Computed values

| Compound | Symmetry | Functional | Remark | ΔH_mix relative to Cs2H2SSe (P1) and Cs2H2TeSe (P1) [meV per atom] |
|---|---|---|---|---|
| Cs4H4TeSSe2 | Cm, no. 8 | LDA | doubtful: it includes the strain energy of another functional's geometry | 0.763 |